ZnTiB2O6 (C2/c, #15) by r²SCAN (remark: the crystal is unstable) -> −ΔE_rxn with Si(s) 3.39 eV per Si atom